Within HSE06, an N atom (bonded to 2 Al at 1.88 to 1.97 Å, 1 Si at 1.93 Å and 1 Ga at 2.12 Å; 3.3 Å from the defect's centre; 0.4 Å into the Al0.25Ga0.75N from the interface at the N face (000-1) of Al0.25Ga0.75N) at an N vacancy (charge +1; 3.3 Å into the Al0.25Ga0.75N from the interface at the N face (000-1) of Al0.25Ga0.75N) in a stack of Si3N4 on the polar faces of Al0.25Ga0.75N (remark: one small model of the interface) is found to have a q_N (IAO, ground state) of -0.97 e.